| Crystal | Symmetry | Method | Result |
|---|---|---|---|
| NiCo3Cr | P-1 | DFT (r2SCAN) | plasma frequency ωp 3.63 eV; Fermi velocity vF (rms) 2.56 ×10⁵ m/s; ρ0 × λ 11.0 ×10⁻¹⁶ Ω m²; minimum plasma energy ħω_p 3.17 eV; largest principal plasma frequency 3.98 eV; ρλ product along the best axis 8.61 ×10⁻¹⁶ Ω m² |
| NaLaSe2O8 | P-1 | DFT (r2SCAN) | energy spacing of the two uppermost valence bands 0.06 eV |
| ScZrNiIr | F-43m | DFT (r2SCAN) | 5d orbital population per Ir atom (occupied states) 8.0; mean energy of the filled iridium 5d states measured from the Fermi level -3.50 eV |
| MnBe2Br6 | Ibam | hybrid DFT (HSE06) | theoretical direct band gap 5.24 eV |
| C16H14N2O3 | P-1 | r2SCAN+rVV10 | formation energy -0.20 eV/atom |
| HgPb4Se5 | I4/mmm | hybrid DFT (HSE06) | theoretical E_gap 0.00 eV |
| SnPd4Sc | C2/m | DFT (r2SCAN) | elastic stiffness constant C46 -10.1 GPa |
| C9H16O | P3_1 | r2SCAN with spin–orbit coupling | spin-splitting energy ΔE (VB) 1 meV; spin splitting ΔCB 0.00 meV |